Computed values

| Compound | Space group | Case | Functional | Formation energy of interstitial H⁺ at the valence-band top, from H2 gas [eV] |
|---|---|---|---|---|
| RbGa3O5 | No. 57 | H_i center | r²SCAN, against HSE06's band edges | -2.24 |
| CaSnO3 | No. 62 | H_i center | r²SCAN, against HSE06's band edges | -1.96 |
| Zn2GeO4 | No. 148 | H_i center | r²SCAN, against HSE06's band edges | -2.21 |
| Ge3SiO8 | Cmmm | interstitial H | r²SCAN, against HSE06's band edges | -1.34 |